{"compound": "Cs2RbBr3", "space_group": "P-3m1, #164", "method": "r²SCAN+rVV10", "Cs 5p PDOS per atom integrated over occupied states": 6.0, "band center ε_5p − E_VBM of occupied Cs states [eV]": -6.26, "Rb 4p PDOS per atom integrated over occupied states": 6.0, "band center ε_4p − E_VBM of occupied Rb states [eV]": -8.69, "Br 4p PDOS per atom integrated over occupied states": 5.8, "band center ε_4p − E_VBM of occupied Br states [eV]": -0.30}
{"compound": "Ni3OF5", "space_group": "Pmn21", "method": "r²SCAN+U", "Ni 3d PDOS per atom integrated over occupied states": 8.1, "band center ε_3d − E_VBM of occupied Ni states [eV]": -2.47, "O 2p PDOS per atom integrated over occupied states": 4.8, "band center ε_2p − E_VBM of occupied O states [eV]": -3.03, "F 2p PDOS per atom integrated over occupied states": 5.7, "band center ε_2p − E_VBM of occupied F states [eV]": -3.80}
{"compound": "NaGeAs3", "space_group": "P21/m, #11", "method": "r²SCAN+rVV10", "As 4p PDOS per atom integrated over occupied states": 3.4, "band center ε_4p − E_VBM of occupied As states [eV]": -3.25}
{"compound": "Hg2NiTeO6", "space_group": "R-3", "method": "r²SCAN+U", "Hg 5d PDOS per atom integrated over occupied states": 9.9, "band center ε_5d − E_VBM of occupied Hg states [eV]": -4.84, "Ni 3d PDOS per atom integrated over occupied states": 8.2, "band center ε_3d − E_VBM of occupied Ni states [eV]": -2.80, "Te 5s PDOS per atom integrated over occupied states": 0.7, "band center ε_5s − E_VBM of occupied Te states [eV]": -9.88}
{"compound": "CaMgGa2", "space_group": "P4/mmm, #123", "method": "r2SCAN", "Ga 4s PDOS per atom integrated over occupied states": 1.5, "centroid of the occupied Ga 4s PDOS (E_F = 0) [eV]": -5.95, "Ga 4p PDOS per atom integrated over occupied states": 2.8, "centroid of the occupied Ga 4p PDOS (E_F = 0) [eV]": -2.34}
{"compound": "Hf4Ru5Ga", "space_group": "P4/mmm, #123", "method": "r2SCAN", "Hf 5d PDOS per atom integrated over occupied states": 2.8, "centroid of the occupied Hf 5d PDOS (E_F = 0) [eV]": -2.86, "Ru 4d PDOS per atom integrated over occupied states": 7.4, "centroid of the occupied Ru 4d PDOS (E_F = 0) [eV]": -2.52, "Ga 4s PDOS per atom integrated over occupied states": 1.0, "centroid of the occupied Ga 4s PDOS (E_F = 0) [eV]": -7.28}
{"compound": "Ag2HgO2", "space_group": "P43212, #96", "method": "r2SCAN", "Ag 4d PDOS per atom integrated over occupied states": 9.7, "band center ε_4d − E_VBM of occupied Ag states [eV]": -3.27, "Hg 5d PDOS per atom integrated over occupied states": 9.7, "band center ε_5d − E_VBM of occupied Hg states [eV]": -6.19, "O 2p PDOS per atom integrated over occupied states": 5.1, "band center ε_2p − E_VBM of occupied O states [eV]": -3.35}
{"compound": "YCoGe", "space_group": "Pnma, #62", "method": "r2SCAN", "Y 4d PDOS per atom integrated over occupied states": 2.2, "centroid of the occupied Y 4d PDOS (E_F = 0) [eV]": -2.38, "Co 3d PDOS per atom integrated over occupied states": 7.8, "centroid of the occupied Co 3d PDOS (E_F = 0) [eV]": -1.96, "Ge 4s PDOS per atom integrated over occupied states": 1.4, "centroid of the occupied Ge 4s PDOS (E_F = 0) [eV]": -9.01}
{"compound": "Sr3Mg3Al8", "space_group": "Immm, #71", "method": "r2SCAN", "Al 3p PDOS per atom integrated over occupied states": 2.6, "centroid of the occupied Al 3p PDOS (E_F = 0) [eV]": -2.55}
{"compound": "LiInRh4O8", "space_group": "F-43m, #216", "method": "r2SCAN", "O 2p PDOS per atom integrated over occupied states": 4.9, "band center ε_2p − E_VBM of occupied O states [eV]": -4.69}
{"compound": "Cu4AlS4", "space_group": "I-42m, #121", "method": "r2SCAN", "Cu 3d PDOS per atom integrated over occupied states": 9.7, "centroid of the occupied Cu 3d PDOS (E_F = 0) [eV]": -2.25, "Al 3p PDOS per atom integrated over occupied states": 1.9, "S 3p PDOS per atom integrated over occupied states": 4.9, "centroid of the occupied S 3p PDOS (E_F = 0) [eV]": -4.08}
{"compound": "La2Ag6Zn3", "space_group": "P-62m, #189", "method": "r2SCAN", "Zn 3d PDOS per atom integrated over occupied states": 10, "centroid of the occupied Zn 3d PDOS (E_F = 0) [eV]": -7.51}
{"compound": "PdAu3Ga2", "space_group": "C2/m, #12", "method": "r2SCAN", "Pd 4d PDOS per atom integrated over occupied states": 9.3, "centroid of the occupied Pd 4d PDOS (E_F = 0) [eV]": -3.55, "Au 5d PDOS per atom integrated over occupied states": 9.7, "centroid of the occupied Au 5d PDOS (E_F = 0) [eV]": -4.73, "Ga 4s PDOS per atom integrated over occupied states": 1.2, "centroid of the occupied Ga 4s PDOS (E_F = 0) [eV]": -6.96}
{"compound": "Sr2RuTaO6", "space_group": "C2/m, #12", "method": "r2SCAN", "Ru 4d PDOS per atom integrated over occupied states": 6.2, "centroid of the occupied Ru 4d PDOS (E_F = 0) [eV]": -3.04, "Ta 5d PDOS per atom integrated over occupied states": 2.5, "centroid of the occupied Ta 5d PDOS (E_F = 0) [eV]": -6.07, "O 2p PDOS per atom integrated over occupied states": 5.1, "centroid of the occupied O 2p PDOS (E_F = 0) [eV]": -4.87}
{"compound": "NbIr", "space_group": "Pmma, #51", "method": "r2SCAN", "Nb 4d PDOS per atom integrated over occupied states": 4.2, "centroid of the occupied Nb 4d PDOS (E_F = 0) [eV]": -2.69, "Ir 5d PDOS per atom integrated over occupied states": 7.9, "centroid of the occupied Ir 5d PDOS (E_F = 0) [eV]": -3.23}
{"compound": "C10H18Cl3EuN2O5", "space_group": "P-1, #2", "method": "r²SCAN+rVV10", "Cl 3p PDOS per atom integrated over occupied states": 5.6, "band center ε_3p − E_VBM of occupied Cl states [eV]": -0.97}
{"compound": "Tl3PO3S", "space_group": "P63", "method": "r²SCAN+rVV10", "Tl 6s PDOS per atom integrated over occupied states": 1.7, "band center ε_6s − E_VBM of occupied Tl states [eV]": -3.47, "Tl 6p PDOS per atom integrated over occupied states": 0.8, "band center ε_6p − E_VBM of occupied Tl states [eV]": -2.69, "P 3p PDOS per atom integrated over occupied states": 1.2, "band center ε_3p − E_VBM of occupied P states [eV]": -5.33}
{"compound": "Sc3Rh4As4", "space_group": "Immm, #71", "method": "r2SCAN", "Sc 3d PDOS per atom integrated over occupied states": 1.9, "centroid of the occupied Sc 3d PDOS (E_F = 0) [eV]": -2.51, "Rh 4d PDOS per atom integrated over occupied states": 8.3, "centroid of the occupied Rh 4d PDOS (E_F = 0) [eV]": -2.99, "As 4s PDOS per atom integrated over occupied states": 1.5, "centroid of the occupied As 4s PDOS (E_F = 0) [eV]": -12.29}
{"compound": "CrTi5N6", "space_group": "C2/m, #12", "method": "r2SCAN", "Cr 3d PDOS per atom integrated over occupied states": 4.4, "centroid of the occupied Cr 3d PDOS (E_F = 0) [eV]": -3.72, "Ti 3d PDOS per atom integrated over occupied states": 2.4, "centroid of the occupied Ti 3d PDOS (E_F = 0) [eV]": -4.07, "N 2p PDOS per atom integrated over occupied states": 4.2, "centroid of the occupied N 2p PDOS (E_F = 0) [eV]": -5.55}
{"compound": "SrLaGe4", "space_group": "I-4m2, #119", "method": "r2SCAN", "Ge 4p PDOS per atom integrated over occupied states": 2.9, "centroid of the occupied Ge 4p PDOS (E_F = 0) [eV]": -3.37}
{"compound": "Sr2La6Cu3TiO16", "space_group": "Cmmm, #65", "method": "r²SCAN+U", "La 5d PDOS per atom integrated over occupied states": 1.2, "band center ε_5d − E_VBM of occupied La states [eV]": -2.84, "La 4f PDOS per atom integrated over occupied states": 0.2, "band center ε_4f − E_VBM of occupied La states [eV]": -1.97, "Cu 3d PDOS per atom integrated over occupied states": 9.2, "band center ε_3d − E_VBM of occupied Cu states [eV]": -3.56}
{"compound": "Eu2Mo3O10(SeO3)2·H2O", "space_group": "P21/m", "method": "r2SCAN", "Eu 5d PDOS per atom integrated over occupied states": 1.1, "centroid of the occupied Eu 5d PDOS (E_F = 0) [eV]": -3.69, "Eu 4f PDOS per atom integrated over occupied states": 6.2, "centroid of the occupied Eu 4f PDOS (E_F = 0) [eV]": -1.28, "Mo 4d PDOS per atom integrated over occupied states": 3.3, "centroid of the occupied Mo 4d PDOS (E_F = 0) [eV]": -4.76}
{"compound": "CaMnCoGe2", "space_group": "I-4m2, #119", "method": "r2SCAN", "Ge 4p PDOS per atom integrated over occupied states": 3.5, "centroid of the occupied Ge 4p PDOS (E_F = 0) [eV]": -3.08}
{"compound": "NiCrTiS4", "space_group": "Imma", "method": "r2SCAN", "Ni 3d PDOS per atom integrated over occupied states": 8.7, "centroid of the occupied Ni 3d PDOS (E_F = 0) [eV]": -2.10, "Cr 3d PDOS per atom integrated over occupied states": 4.7, "centroid of the occupied Cr 3d PDOS (E_F = 0) [eV]": -2.85, "Ti 3d PDOS per atom integrated over occupied states": 2.6, "centroid of the occupied Ti 3d PDOS (E_F = 0) [eV]": -3.42}